First-principles data

F$_{6}$Fr$_{2}$Pt (space group P-3m1, #164) was studied in r2SCAN, where its electrons per atom (filled shells, Pt 5d) equals 7.4, its band centre from the valence band top (filled shells, Pt 5d) equals -3.03 eV, its electrons per atom (filled shells, F 2p) equals 5.6 and its band centre from the valence band top (filled shells, F 2p) equals -3.18 eV.

Ca$_{2}$PtSn$_{3}$ (space group Fmmm, #69) was studied in r2SCAN, where its electrons per atom (filled shells, Pt 5d) equals 9.3, its band centre from the Fermi level (filled shells, Pt 5d) equals -3.06 eV, its electrons per atom (filled shells, Sn 5s) equals 1.5, its band centre from the Fermi level (filled shells, Sn 5s) equals -7.78 eV, its electrons per atom (filled shells, Sn 5p) equals 3.2 and its band centre from the Fermi level (filled shells, Sn 5p) equals -2.75 eV.

Rb3Ce2MgS6 (space group C2/m) was studied in r2SCAN+rVV10, where its electrons per atom (filled shells, Rb 4p) equals 6.0, its band centre from the Fermi level (filled shells, Rb 4p) equals -11.25 eV, its electrons per atom (filled shells, Ce 5d) equals 2.0, its electrons per atom (filled shells, Ce 4f) equals 1.1, its band centre from the Fermi level (filled shells, Ce 4f) equals -0.91 eV and its electrons per atom (filled shells, S 3p) equals 4.9.

Y2W2O7(TeO3)2 (space group P-1) was studied in r2SCAN, where its electrons per atom (filled shells, Te 5p) equals 1.9, its band centre from the valence band top (filled shells, Te 5p) equals -4.05 eV, its electrons per atom (filled shells, O 2p) equals 4.9 and its band centre from the valence band top (filled shells, O 2p) equals -2.60 eV.

P$_{6}$Sr$_{3}$UY$_{2}$ (space group C2/m, #12) was studied in r2SCAN+rVV10, where its electrons per atom (filled shells, Y 4d) equals 1.9, its electrons per atom (filled shells, U 6d) equals 3.0, its electrons per atom (filled shells, U 5f) equals 2.7, its band centre from the valence band top (filled shells, U 5f) equals -0.59 eV, its electrons per atom (filled shells, P 3p) equals 4.2 and its band centre from the valence band top (filled shells, P 3p) equals -1.28 eV.

INiTh (space group C2/m, #12) was studied in r2SCAN+rVV10, where its electrons per atom (filled shells, I 5p) equals 5.2 and its band centre from the Fermi level (filled shells, I 5p) equals -3.89 eV.

AsFrMn (space group P4/nmm, #129) was studied in r2SCAN+rVV10, where its electrons per atom (filled shells, Mn 3d) equals 5.5, its band centre from the valence band top (filled shells, Mn 3d) equals -2.91 eV, its electrons per atom (filled shells, As 4s) equals 1.7, its band centre from the valence band top (filled shells, As 4s) equals -10.41 eV, its electrons per atom (filled shells, As 4p) equals 4.6 and its band centre from the valence band top (filled shells, As 4p) equals -2.17 eV.

Within r2SCAN, Y6CuAl5 (space group Cmmm) is found to have an electrons per atom (filled shells, Y 4d) of 2.2, a band centre from the Fermi level (filled shells, Y 4d) of -1.97 eV, an electrons per atom (filled shells, Cu 3d) of 9.7, a band centre from the Fermi level (filled shells, Cu 3d) of -2.78 eV, an electrons per atom (filled shells, Al 3p) of 2.2 and a band centre from the Fermi level (filled shells, Al 3p) of -2.04 eV.